DFT results

SevenNet-0 (machine-learned potential) run on Hf2SnC MAX phase finished: energy of formation = -0.82 eV/atom
LDA run on GaIn4BAs6 (Cm) (remark: doubtful: it includes the strain energy of another functional's geometry) finished: energy of formation = -0.04 eV/atom
r2SCAN run on CdGaSbTe (R3m) finished: energy of formation = -0.36 eV/atom
OFR2 run on ordered LaAu2Zn1.5Cd0.5 (C222, orthorhombic) (remark: doubtful: it includes the strain energy of another functional's geometry) finished: energy of formation = -0.57 eV/atom
PBEsol run on stannite Ag2CdGeSe4 finished: energy of formation = -0.26 eV/atom
r2SCAN+SOC run on TiAgInSn (Pmmm, orthorhombic) finished: energy of formation = -0.11 eV/atom
SevenNet-0+D3(BJ) (machine-learned potential) run on ordered CaMgSe1.5S0.5 (Amm2, orthorhombic) finished: energy of formation = -1.67 eV/atom
r2SCAN+D3(BJ) run on Na2SrSnI6 (R3, rhombohedral) (remark: doubtful: it includes the strain energy of another functional's geometry) finished: energy of formation = -1.55 eV/atom
r2SCAN run on In3GaAl2N6 (P3m1, trigonal) finished: energy of formation = -0.58 eV/atom
PBEsol run on Ir6PbGe5 (R32, rhombohedral) finished: energy of formation = -0.21 eV/atom
HSE06 run on HfCo3B (Pm-3m, cubic) finished: energy of formation = -0.11 eV/atom
r2SCAN+rVV10 run on TiCo4Au (F-43m, cubic) (remark: doubtful) finished: energy of formation = -0.16 eV/atom
MACE-MPA-0 (machine-learned potential) run on Ag2CoSn (P63/mmc, hexagonal) finished: energy of formation = 0.19 eV/atom
PET-MAD-S 1.6 (machine-learned potential) run on In3Ga3Sb2AsP3 (Cm, monoclinic) finished: energy of formation = -0.30 eV/atom
r2SCAN run on LiOsCl6 (P-1) finished: energy of formation = -0.97 eV/atom
revTPSS run on Zr3C2S (P63/mmc) (remark: doubtful: it includes the strain energy of another functional's geometry) finished: energy of formation = -1.38 eV/atom
LDA run on La2Ni3Sn (P-6m2, hexagonal) finished: energy of formation = -0.39 eV/atom
WC run on Y2PtO2 (I4/mmm, tetragonal) finished: energy of formation = -2.73 eV/atom
RPA@r2SCAN run on Ru3Sn2Si (Cmmm) finished: energy of formation = -0.20 eV/atom
LDA run on Sr4CuAu (P4/mmm, tetragonal) finished: energy of formation = -0.20 eV/atom
PET-OMat-S (machine-learned potential) run on Li2InGaTe4 (I-4) finished: energy of formation = -0.64 eV/atom
HSE06 run on Ba2GeTe5 (Cm, monoclinic) finished: energy of formation = -1.02 eV/atom
RPA@r2SCAN run on HfTiZnIn (P4mm) finished: energy of formation = -0.16 eV/atom
r2SCAN run on Ti2TaCN2 (Imm2) finished: energy of formation = -1.49 eV/atom